pristine Ir(111), band of the symmetric C-H stretch of CH3 bonded to C (2 modes per cell) at the reacting site after the step ZnEt* → Zn* + Et* (earlier: ZnEt2 dissociates at its bond to Et), slab model with a cell area of 1.0 nm²; DFT-PBEsol (remark: not checked against measurements; the product may have lower forms); infrared intensity (per cell, field normal to the surface): 0.3 km/mol
pristine Ru(0001), band of the bend of SiH bonded to three Ru (mixed with the antisymmetric stretch of H bonded to Ru and Si; symmetric stretch of H bonded to Ru and Si; the highest in wavenumber of 3 such; one mode per cell) at the reacting site before the step Cl* + SiH3* → SiH3Cl (earlier: SiH3Cl dissociates at its bond to Cl), slab model with a cell area of 1.0 nm²; rev-vdW-DF2 (remark: not checked against measurements); infrared intensity (per cell, field normal to the surface): 2.5 km/mol
TiSi$_{2}$O$_{6}$ with an amorphous structure, reaction Si-O + NH3 → Si-NH2 + H-O of one molecule with one Si-O bond, at one typical 1.6 Å bond of the attacked SiO4 unit, leaving O shared by 1 Si and 2 Ti, its other bonds at 100° and 151° to this one; r²SCAN+rVV10 (remark: barely checked against measurements; a learned potential made the glass; other bonds change too; probably about 0.2 eV too low, to judge by coupled cluster on molecules; the search is unsure in glasses with a metal; the attacked bond doesn't fully break; includes a lasting rearrangement of the glass); transition-state energy (relative to the free gas and the empty glass): 1.71 eV
α-cristobalite SiO2(101) with 4.9 single silanols per nm², reaction O-H* + FeCp2 → O-Fe(C5H5)* + CpH (first ligand exchange), 1.63 nm² cell; ωB97M-V//r²SCAN+rVV10 (remark: r2SCAN+rVV10 missed its lab check on barriers; a higher saddle may lie on the way; a spin crossing wasn't calculated; a structure isn't fully relaxed; its electronic state is in doubt; the path was followed in a higher electronic state); activation barrier (from the adsorbed state): 2.11 eV; transition-state energy (relative to the separated reactants): 1.34 eV; reverse barrier (from the adsorbed products): 0.90 eV; overall barrier (largest rise from any state to a later one, desorption included): 2.11 eV
bare Ta(110) surface, Cl atom (bonded to 3 Ta of the surface) of the adsorbed product of the step SiH2Cl2 → SiH2Cl* + Cl*, adsorbed at an areal density of 0.81/nm²; RPBE ΔSCF on r²SCAN+rVV10 geometries (remark: not checked against measurements; the product may have lower forms); core-level Cl 2p3/2 binding-energy shift (relative to Cl bonded to Si in gaseous SiH2Cl2, after adding the adsorbate-free surface's work function): -1.98 eV
ZnTe (F-43m) with Br on 3.12% of the Te sites (5.6×10²⁰ cm⁻³), periodic array of neutral dopants, at the undoped r2SCAN+rVV10 lattice, no spin-orbit coupling; DFT-r2SCAN (remark: not checked against measurements); band velocity relative to the undoped band's (corrected for the array's band folding, at the Fermi surface): 0.98; spectral weight kept by the unfolded band (at the Fermi surface): 94 %; share of the band on Br (at the Fermi surface): 3.4 %; share of the band on the replaced atom before doping (at the Fermi surface): 1.4 %
4H-SiC, complex of fluorine substituting for carbon and vanadium substituting for silicon, 4H polytype, charge +2, spin 1, on the hexagonal site of C and the quasi-cubic site of Si, about C1 symmetry, nucleus: Si with 4 C at 1.86 to 1.89 Å, 3.09 Å from the atom with the most spin; PBEsol on HSE06 geometries; net spin on the atom (in its Voronoi cell): 0.011 electrons
orthorhombic HfO$_{2}$ (Pca2$_{1}$, orthorhombic), carbon–hydrogen defect pair ($\mathrm{C_{O}}$–$\mathrm{H_{i}}$), charge 0, spin 1/2, on the O site with 3 Hf at a mean 2.10 Å, about C1 symmetry, nucleus: Hf with 6 O at 2.07 to 2.22 Å, 1 C at 2.14 Å and 1 H at 2.55 Å, 2.14 Å from the atom with the most spin; PBEsol on HSE06 geometries (remark: this charge is never the stable one; the electron may be partly the host's own); net spin on the atom (in its Voronoi cell): 0.008 electrons
Ge–Ge bond scission in GeH(GeH$_{3}$)$_{2}$-GeH$_{3}$ (Ge cluster model) by aqueous OH⁻ in the presence of N(CH$_{3}$)$_{4}$⁺, extra explicit H2O: 3, etchant: 1 mol/L, preassociated, pathway: direct, no adduct; r²SCAN-D4/SMD//B3LYP-D4 (remark: this method missed its lab check; the change with temperature is unreliable; ωB97M-V's barriers for Ge and SiGe are far above those from measured etch rates); log10 of the Eyring rate per bond in s⁻¹ (80 °C, 1 mol/L of preassociated etchant): -2.8
tetragonal TiAl$_{3}$ (I4/mmm, tetragonal), argon trapped by the titanium vacancy, argon with 12 Al in its first coordination shell; RPBE on rescaled r²SCAN geometries (remark: not checked against measurements; the lowest interstitial has a host atom off its site, which may take a high barrier to reach; in the undisturbed crystal it would dissolve less, bind to vacancies much more strongly and perhaps move faster); binding energy of interstitial Ar to the vacancy (positive if they attract, without zero-point energy): 3.37 eV; binding energy of interstitial Ar to the vacancy (positive if they attract, with zero-point energy from r2SCAN): 3.37 eV
clean Si(111)-2×2 with adatoms, reaction SiCl4(g) → SiCl3* + Cl* (dissociative adsorption; SiCl3 goes to the Si rest atom and Cl to the Si adatom) at an adatom and the nearest rest atom (bare Si and bare Si), 1.54 nm² cell; rev-vdW-DF2//r²SCAN+rVV10 (remark: r2SCAN+rVV10 missed its lab check on barriers; the saddle may be that of another motion); activation barrier (largest rise from a minimum to a saddle): 0.28 eV; transition-state energy (relative to the separated reactants): -0.26 eV; reverse barrier (largest rise from a minimum to a saddle): 2.02 eV; overall barrier (largest rise from any state to a later one): 0.28 eV
hexagonal La$_{2}$O$_{3}$, nitrogen substituting for oxygen ($\mathrm{N_{O}}$), charge +4, at a 4-fold site of O, C1 but nearly Cs symmetry, local vibrational mode: the highest of 3; DFT-r2SCAN (remark: its lab check passed, but had no case like this); harmonic wavenumber: 1079 cm-1; harmonic wavenumber (¹⁵N in place of ¹⁴N at the defect's N): 1058 cm-1
tetragonal ZrSiO$_{4}$ (I4$_{1}$/amd, tetragonal), interstitial chlorine ($\mathrm{Cl_{i}}$); r²SCAN with HSE06 band edges (remark: a lower state may be missing); zero phonon line (electron capture at charge 0): 3.87 eV; relaxation energy (electron capture at charge 0): 1.78 eV; mean phonon energy (electron capture at charge 0): 61 meV; lower bound on the Huang Rhys factor (electron capture at charge 0): 29.2; classical barrier to nonradiative capture (electron capture at charge 0): 0.61 eV; emission width at 300 K (electron capture at charge 0): 0.85 eV
GaN, aluminum–nitrogen defect pair ($\mathrm{Al_{Ga}}$–$\mathrm{N_{i}}$), most stable configuration of each charge state; DFT-HSE06 (remark: it may have changed its form; not checked against measurements); transition level above the valence band top at +2% biaxial strain in the (001) plane (+1/0): 1.850 eV
reaction Al(Cp)* → Al* + (Cp)* on Al/Ru-terminated RuAl(110); harmonic transition-state theory on r²SCAN+rVV10//rev-vdW-DF2 (remark: the same calculation in rev-vdW-DF2 missed its lab check on barriers; the slab's lower magnetic state isn't used); log10 of the backward rate constant in s⁻¹ (300 °C, per site at unit coverages): 6.2; log10 of the reaction probability per collision from the gas (300 °C): 0.0
a shorted capacitor of polar (Pca21) Hf0.5Zr0.5O2 (001) between O-ended RuO2(100) electrodes, 8 cation planes thick, ordered alloy, rutile RuO2 strained to fit the film, abrupt single-domain model, polarization counted from cubic fluorite, with 1 O added for each outermost cation at its top interface, polarized toward the top interface, at the interface that the polarization points away from; r²SCAN+rVV10 (remark: not checked against measurements); areal density of contacts from the film's Hf to the electrode's Ru: 7.6 per nm²; shortest length of contacts from the film's Hf to the electrode's Ru: 3.01 Å; mean length of contacts from the film's Hf to the electrode's Ru: 3.42 Å
amorphous In-Ga-Zn oxide (In:Ga:Zn = 2:1:3), Zn atom (bonded to 4 O; 3.85 Å from the defect) at an O vacancy holding two H (charge 0; as two H on metals; the missing O was bonded to 3 In and 1 Zn; nearest metals In at 2.0 Å, Zn at 2.3 Å, In at 2.5 Å, In at 2.5 Å and Zn at 2.6 Å); HSE06 on r²SCAN geometries (remark: such values missed their lab check; a learned potential made the glass); quadrupole coupling C_Q of ⁶⁷Zn: -18.5 MHz
amorphous In-Ga-O with In:Ga = 3:1, O atom (bonded to 3 In; 2.76 Å from the defect) at an O vacancy with one H 2.6 Å away (charge -1; as H on metal; the missing O was bonded to 3 In; the metals nearest to the vacant site are In at 1.6 Å, In at 2.2 Å, In at 2.5 Å, In at 2.8 Å and Ga at 3.0 Å); HSE06 on r²SCAN geometries (remark: such values missed their lab check; a learned potential made the glass; it may ionize in a larger cell; metals trap two of the electrons, and in HSE06 such forms are almost never as stable as charge +1); quadrupole coupling C_Q of ¹⁷O: 5.60 MHz
bare zinc-blende ZnS(110), etch step NF3(g) → F (on 1 Zn) + NF2 (on 1 S) (NF3 breaking its N-F bond), 1.22 nm² cell; ωB97M-V//r²SCAN+rVV10 (remark: not checked against measurements); activation barrier (from the adsorbed state): 0.96 eV; transition-state energy (relative to the separated reactants): 0.69 eV; reverse barrier: 0.92 eV; overall barrier (largest rise from any state to a later one): 0.96 eV
the reactant complex of the gas-phase ligand exchange ScH2Cl + SiH4 → ScH3 + SiH3Cl, singlet; ωB97X-D3(BJ); entropy at 298 K and 1 bar relative to the separated reactants: -124.7 J/(mol K); Sc-Si distance (additional bond between the two reactants): 2.80 Å; Sc-Si Mayer bond order (additional bond between the two reactants): 0.35; Sc-H distance (additional bond between the two reactants): 2.29 Å; Sc-H Mayer bond order (additional bond between the two reactants): 0.13; H-Si distance (additional bond between the two reactants): 2.39 Å
HCl-covered tetragonal SrTiO$_{3}$(001), SrO-terminated, at 7.4 HCl per nm², starting from the bare surface, reaction HCl(g) → HCl(surface, split or whole), in-plane supercell area: 1.21 nm2; RPBE//r²SCAN+rVV10 (remark: not checked against measurements; a rebuilt layer, which a real surface needn't reach); mean reaction energy (from zero up to this coverage): -1.61 eV; mean reaction energy (from 5.0 per nm² up to this coverage): -1.28 eV
ordered Hf$_{0.5}$Zr$_{0.5}$O$_{2}$ (Pc, monoclinic), aluminum–titanium defect pair ($\mathrm{Al_{Zr}}$–$\mathrm{Ti_{Hf}}$), polar orthorhombic phase, Hf and Zr in alternate (001) planes, charge 0, spin 1/2, about C1 symmetry, nucleus: O with 1 Al at 1.97 Å, 1 Hf at 2.31 Å and 1 Zr at 2.46 Å, with the most spin; DFT-HSE06 (remark: a lower, rearranged state exists); principal ¹⁷O hyperfine value (smallest in size): 74.3 MHz; principal ¹⁷O hyperfine value (middle in size): 74.6 MHz; principal ¹⁷O hyperfine value (largest in size): -304 MHz; core-polarization part of the isotropic ¹⁷O hyperfine coupling: 108 MHz
the aqueous equilibrium [Ce(C3H3O4)(H2O)7]³⁺ ⇌ [Ce(C3H3O4)(OH)(H2O)6]²⁺ + H⁺, ligand, in any protonation state: malonate; ωB97M-V/SMD//B3LYP-D4 with 12 explicit outer waters (remark: this method missed its lab check; the method's mean absolute error on like measurements is 1.6 log units); pKa at 25 °C: 1.9; standard Gibbs energy of reaction at 25 °C: 10.6 kJ/mol
amorphous 5:1:3 indium-gallium-zinc oxide, O atom (bonded to 2 In and 1 Zn at 1.91 to 2.02 Å), defect-free quenched configuration #5; LAK on r²SCAN geometries (remark: such values missed their lab check; a learned potential made the glass); quadrupole coupling C_Q of ¹⁷O: 5.17 MHz